Computed values

We ran r²SCAN molecular dynamics on the recoil ejection of As from the surface of pristine (110) facet of GaAs (1.35 nm² slab at 0 K, outermost As with 3 bonds to substrate Ga, launched at 7.916 eV along the outward normal, single run) and found that its maximum restoring force F_max on As is 3.70 eV/Å, its upward shift of the arsenic atom where the force is largest is 1.20 Å, its outgoing angle θ_out measured from the normal as the As gets clear of the surface is 56 °, its lateral kinetic energy of the As atom as it clears the surface is 0.49 eV, its substrate kinetic energy as the arsenic atom escapes from the surface is 0.57 eV and its greatest atomic displacement in the substrate at the instant the recoiling As escapes is 0.92 Å.